Computed values

According to rev-vdW-DF2, adsorbed CFO on Rh(111) has a shortest bond from adsorbate O to surface Rh of 2.17 Å, a shortest bond from adsorbate C to surface Rh of 1.95 Å, a O-C bond length within the adsorbate of 1.25 Å and a C-F bond length within the adsorbate of 1.35 Å.